Calculated properties

formula & case & functional & remark & ¹⁷O NMR quadrupolar coupling parameter C_Q [MHz] \\
\hline
amorphous In-Zn oxide (In:Zn = 1:3) & O atom (bonded to 1 In and 3 Zn; 3.88 Å from the defect) at interstitial H (charge -1; as H on metal; nearest metals Zn at 1.6 Å, In at 1.9 Å, Zn at 2.4 Å, Zn at 3.1 Å and Zn at 3.4 Å) & HSE06 on r2SCAN geometries & such values missed their lab check; a learned potential made the glass; usually not the lowest form at this charge & -2.55 \\